DFT results

crystal; symmetry; system; method; remark; result
Hf3ZrO8; Cm; -; SevenNet-0+D3(BJ) (machine-learned potential); -; "transverse acoustic velocity vT in polycrystalline form 2.830 km s⁻¹; Debye characteristic temperature from elastic data 437.6 K"
VMnFeMg; P-43m; -; PET-OMat-S (machine-learned potential); -; "transverse acoustic velocity vT in polycrystalline form 2.999 km s⁻¹; Debye characteristic temperature from elastic data 411.4 K"
Eu4MgIn3; R-3m; on the lattice of Ca4MgIn3; GGA-PBEsol; -; "transverse acoustic velocity vT in polycrystalline form 1.664 km s⁻¹; Debye characteristic temperature from elastic data 182.8 K"
Y6Fe4AgAu; I4/mmm; -; r²SCAN; doubtful: it relaxed to a cell whose proportions differ from the given one's by over 8%; "transverse acoustic velocity vT in polycrystalline form 2.170 km s⁻¹; Debye characteristic temperature from elastic data 257.8 K"
Co2PtNiN; P4/mmm; at 10 GPa; GGA-PBEsol; -; "transverse acoustic velocity vT in polycrystalline form 3.093 km s⁻¹; Debye characteristic temperature from elastic data 476.0 K"
GaAl4BP6; P3m1; -; GGA-PBEsol; -; "transverse acoustic velocity vT in polycrystalline form 4.250 km s⁻¹; Debye characteristic temperature from elastic data 528.4 K"
Pb2STe; C2/m; -; r²SCAN; -; "transverse acoustic velocity vT in polycrystalline form 1.819 km s⁻¹; Debye characteristic temperature from elastic data 192.9 K"
Sr2Ir; C2/m; -; LDA; -; "transverse acoustic velocity vT in polycrystalline form 1.495 km s⁻¹; Debye characteristic temperature from elastic data 162.2 K"
IrRhZnAl; P-43m; -; PET-OMAD-S (machine-learned potential); -; "transverse acoustic velocity vT in polycrystalline form 2.869 km s⁻¹; Debye characteristic temperature from elastic data 403.2 K"
CdMg3O4; Pmm2; -; GGA-PBEsol; -; "transverse acoustic velocity vT in polycrystalline form 3.055 km s⁻¹; Debye characteristic temperature from elastic data 436.7 K"
VCo7; P-6m2; -; GGA-PBEsol; doubtful; "transverse acoustic velocity vT in polycrystalline form 3.672 km s⁻¹; Debye characteristic temperature from elastic data 557.4 K"
KLu2NbO6; P2_1/c; -; GGA-PBEsol; -; "transverse acoustic velocity vT in polycrystalline form 2.803 km s⁻¹; Debye characteristic temperature from elastic data 389.6 K"
Cs3KAg2Sb2; Pm; -; r²SCAN; -; "transverse acoustic velocity vT in polycrystalline form 1.162 km s⁻¹; Debye characteristic temperature from elastic data 112.9 K"
CoPtNi6; P-6m2; -; GGA-PBEsol; -; "transverse acoustic velocity vT in polycrystalline form 2.757 km s⁻¹; Debye characteristic temperature from elastic data 413.1 K"
Ba4Hg2AsP3; P1; P1 configuration, 44% heteroatomic pairs; MACE-MPA-0 (machine-learned potential); -; "transverse acoustic velocity vT in polycrystalline form 1.750 km s⁻¹; Debye characteristic temperature from elastic data 183.4 K"
In3Al2P4As; Imm2; -; GGA-PBEsol; -; "transverse acoustic velocity vT in polycrystalline form 2.923 km s⁻¹; Debye characteristic temperature from elastic data 337.6 K; hole effective mass (harmonic mean over directions) 0.204 m_0"
LuGe; Cmcm; -; r²SCAN; -; "transverse acoustic velocity vT in polycrystalline form 2.448 km s⁻¹; Debye characteristic temperature from elastic data 292.9 K"
Hf2CoIr2NiAl2; P-4m2; -; GGA-PBEsol; -; "transverse acoustic velocity vT in polycrystalline form 2.272 km s⁻¹; Debye characteristic temperature from elastic data 311.1 K"
Cu2CdGeS4; Aem2; -; PET-MAD-S 1.6 (machine-learned potential); -; "transverse acoustic velocity vT in polycrystalline form 2.398 km s⁻¹; Debye characteristic temperature from elastic data 295.9 K"
Sr3Cd2SnGe; C2/c; -; PET-OMat-S (machine-learned potential); -; "transverse acoustic velocity vT in polycrystalline form 1.676 km s⁻¹; Debye characteristic temperature from elastic data 174.6 K"
MgCdScN; R3m; -; PET-OMAD-S (machine-learned potential); -; "transverse acoustic velocity vT in polycrystalline form 2.328 km s⁻¹; Debye characteristic temperature from elastic data 302.7 K"
ScV2B6; P63/mmc; -; PET-OMat-S (machine-learned potential); -; "transverse acoustic velocity vT in polycrystalline form 7.004 km s⁻¹; Debye characteristic temperature from elastic data 1123 K"
Mn2PtNiN; P4/mmm; at 10 GPa; r²SCAN; -; "transverse acoustic velocity vT in polycrystalline form 3.188 km s⁻¹; Debye characteristic temperature from elastic data 470.2 K"
Hg2Cd2S2TeSe; Cm; Cm configuration; PET-OMAD-S (machine-learned potential); -; "transverse acoustic velocity vT in polycrystalline form 1.454 km s⁻¹; Debye characteristic temperature from elastic data 160.7 K"